Simulation summary

hydrogenated amorphous silicon carbide (a-SiC:H, 42 at.% H, Si40C44H60 cell), reaction Si-H + HCl → Si-Cl + H2 of one molecule with one Si-H bond, local environment of one 1.49 Å bond selected for an energetically low transition state: target Si linked to 1 H and 3 C, outgoing H to 1 Si / transition-state theory on r²SCAN+rVV10 (remark: not checked against measurements; the glass is a bond-switching model; may be several orders of magnitude too high; no tunnelling or back reaction) / log₁₀ k (k in s⁻¹, from the reactant complex, 25 °C): -1.5 / log₁₀ k_eff (effective rate per bond in s⁻¹, equilibrium with 1 bar gas, 25 °C): -6.3